A free-standing 2D crystal of CdI2 [P-3m1] (1L nanosheet) was studied in LDA, where its electron affinity (EA) equals 4.2 eV. the CaMgS2 (001) surface [Cmcm] (13.7 Å thick film) was studied in r2SCAN, where its electron affinity (EA) equals 1.7 eV.